First-principles data

monoclinic TcO₂ by r2SCAN -> magnetic moment per atom 0.00 Bohr magnetons per atom
Pb₂MgWO₆ (R3, #146) by HSE06 -> magnetic moment per atom 0.00 Bohr magnetons per atom
NaMgP (P6̄2m, #189) by r2SCAN -> magnetic moment per atom 0.00 Bohr magnetons per atom
AlRhO₃ (C2/m, #12) by r2SCAN -> magnetic moment per atom 0.00 Bohr magnetons per atom
LiBiO2 (P2/c) by r2SCAN -> magnetic moment per atom 0.00 Bohr magnetons per atom
OsSbP (Pmn21) by r2SCAN+rVV10 -> magnetic moment per atom 0.00 Bohr magnetons per atom
ThNBr (P4/nmm, #129) by optB86b-vdW -> magnetic moment per atom 0.00 Bohr magnetons per atom
CaUO4 (R-3m) by r2SCAN -> magnetic moment per atom 0.00 Bohr magnetons per atom
Sr2MgAs2 (Cmc21) by r2SCAN+rVV10 -> magnetic moment per atom 0.00 Bohr magnetons per atom
Li₅CdO₃ (P2₁/m, #11) by HSE06 -> magnetic moment per atom 0.00 Bohr magnetons per atom
Li₄TiO₄ (Cmcm, #63) by r2SCAN+rVV10 -> magnetic moment per atom 0.00 Bohr magnetons per atom
Zn₂ScInS₄ (R3̄m, #166) by r2SCAN+rVV10 -> magnetic moment per atom 0.00 Bohr magnetons per atom
KBaBi₂O₆ (Fm3̄m, #225) by r2SCAN -> magnetic moment per atom 0.00 Bohr magnetons per atom
Ga₄SiS₄ (Pa3̄, #205) by r2SCAN+rVV10 -> magnetic moment per atom 0.00 Bohr magnetons per atom
MgHg3F6 (R32) by r2SCAN+rVV10 -> magnetic moment per atom 0.00 Bohr magnetons per atom
TaNbTe₂I₂ (Cm, #8) by r2SCAN+rVV10 -> magnetic moment per atom 0.00 Bohr magnetons per atom
Ge₂As₂Te₅ (P3̄m1, #164) by optB86b-vdW -> magnetic moment per atom 0.00 Bohr magnetons per atom
KPd₃In₂ (P6/mmm, #191) by PBEsol -> magnetic moment per atom 0.00 Bohr magnetons per atom
NdNi₄In (F4̄3m, #216) by r2SCAN (remark: 4f moments left out) -> magnetic moment per atom 0.00 Bohr magnetons per atom
Li₂CaAl (Fm3̄m, #225) by PBE -> magnetic moment per atom 0.00 Bohr magnetons per atom
Mg₂PdAg (Fm3̄m, #225) by r2SCAN -> magnetic moment per atom 0.00 Bohr magnetons per atom
GaCl₃ (C2/m, #12) by rev-vdW-DF2 -> magnetic moment per atom 0.00 Bohr magnetons per atom
YbAg (Pm-3m) by PBE -> magnetic moment per atom 0.00 Bohr magnetons per atom
HfTiRu2 (P4/mmm) by r2SCAN -> magnetic moment per atom 0.00 Bohr magnetons per atom
SrGeO₃ (P6₃/mmc, #194) by r2SCAN -> magnetic moment per atom 0.00 Bohr magnetons per atom
MoTeO₆ (R3̄, #148) by r2SCAN+rVV10 -> magnetic moment per atom 0.00 Bohr magnetons per atom
GeS₂-II by r2SCAN+rVV10 -> magnetic moment per atom 0.00 Bohr magnetons per atom
LaP3O9 (C2221) by r2SCAN -> magnetic moment per atom 0.00 Bohr magnetons per atom
LiScH₂O (P6̄m2, #187) by r2SCAN -> magnetic moment per atom 0.00 Bohr magnetons per atom
CaLa₂Bi₂Te₃ (I4/mmm, #139) by r2SCAN -> magnetic moment per atom 0.00 Bohr magnetons per atom
NdNiAs (P6₃/mmc, #194) by r2SCAN (remark: 4f moments left out) -> magnetic moment per atom 0.00 Bohr magnetons per atom
PaPtP (P3m1, #156) by r2SCAN -> magnetic moment per atom 0.00 Bohr magnetons per atom